First-principles data

DFT (r2SCAN) predicts that Rh$_{7}$Te (Fm$\bar{3}$m, cubic) has a bulk modulus B$_{0}$ of 249 GPa.
DFT (r2SCAN) gives BaRh$_{2}$Sn (R$\bar{3}$m, rhombohedral) an atomic volume of 25.3 Å^3/atom.
r2SCAN+U gives FePdPt$_{2}$O$_{6}$ (Cmmm, orthorhombic) a 2p orbital population per O atom (occupied states) of 4.9 and a centre of gravity of the occupied O 2p states with respect to the top of the valence band of -4.85 eV.
DFT (r2SCAN) gives LaYAuZn (F$\bar{4}$3m, cubic) an unscreened Drude plasma frequency ħω_p of 4.42 eV, an energy of the lowest-lying plasmon of 12.02 eV, a Q$_{LSP}$ (−ε′/ε″) at 633 nm of 0.22, a solar absorptance of an opaque sample of 40 %, a daylight transmission at 10 nm thickness of 34 % and a mean imaginary dielectric constant ε₂ due to interband transitions at wavelengths of 800 to 2500 nm of 34.
DFT (r2SCAN) gives MgIrPtZn (F$\bar{4}$3m, cubic) an average Bader volume of Mg of 4.7 Å3, an average Bader volume of Ir of 21.1 Å3, an average Bader volume of Pt of 20.9 Å3 and an average Bader volume of Zn of 10.3 Å3.
DFT (r2SCAN) predicts that Sc$_{5}$ZnGa$_{3}$ (P6$_{3}$/mcm, hexagonal) has an atomic volume of 19.7 Å^3/atom.
r2SCAN+rVV10 shifted to the HSE06 gap gives K$_{2}$SrSnTe$_{4}$ (I$\bar{4}$2m, tetragonal) a long-wavelength index of refraction of 2.54, a high-frequency relative permittivity of 6.47, a 589 nm refractive index of 2.95, an optical birefringence (λ → ∞) of 0.072, a birefringence (λ = 589 nm) of 0.071 and a photon energy at which the direct absorption coefficient reaches 1 μm⁻¹ of 2.32 eV.
r2SCAN+rVV10 predicts that Bi$_{2}$AsSe (P2/c, monoclinic) has an average Bader volume of Bi of 27.0 Å3, an average Bader volume of As of 26.9 Å3 and an average Bader volume of Se of 28.5 Å3.
DFT (r2SCAN) gives Sc2InS4 (Fd-3m) an interband ε$_{2}$ at 0.5 eV of 2.6, an interband ε$_{2}$ at 0.75 eV of 6.4, an interband ε$_{2}$ at 1 eV of 7.1, an interband ε$_{2}$ at 1.25 eV of 2.7, an interband ε$_{2}$ at 1.5 eV of 1.9 and an interband ε$_{2}$ at 2 eV of 1.8.
r2SCAN+U gives CaNi$_{4}$O$_{6}$ (Cmcm, orthorhombic) a modulus of rigidity (G) of 63.8 GPa, a Young's modulus (Y) of 170 GPa, a negative ratio of transverse to axial strain of 0.33, a crystal density of 5.69 g/cm3, an incompressibility K of 170 GPa and a Ranganathan–Ostoja-Starzewski anisotropy index of 0.80.
r2SCAN+rVV10 gives Cs2Ce2HfS6 (C2/m) an atomic volume of 31.5 Å^3/atom.
DFT (r2SCAN) gives YIr4Ga6 (P-6m2) an interband ε$_{2}$ at 0.5 eV of 69, an interband ε$_{2}$ at 0.75 eV of 68, an interband ε$_{2}$ at 1 eV of 40, an interband ε$_{2}$ at 1.25 eV of 30, an interband ε$_{2}$ at 1.5 eV of 23 and an interband ε$_{2}$ at 2 eV of 20.